Computed values

| Compound | Symmetry | System | Theory | Result | experiment |
|---|---|---|---|---|---|
| VW2NbS8 | Pmm2, orthorhombic | +1.6% isotropic strain within the (010) plane | PBE+D3(BJ) | total magnetic moment per atom 0.12 μB per atom | - |
| HLuO2 | Pa-3, cubic | using the HInO2 cell parameters | GGA-PBEsol | average nearest-neighbor distance 1.454 angstrom; mean bond length between the Lu site and its 6 nearest neighbours 2.197 angstrom | - |
| rutile TiO2 | P42/mnm | -1% biaxial strain in the (001) plane | GGA-PBEsol | static dielectric constant κ 289.4 | unstrained TiO2 (rutile, P42/mnm): static permittivity 85 (ceramic) |
| GaB5P6 | P31m | - | GGA-PBEsol | atomic volume 12.7 Å^3/atom | - |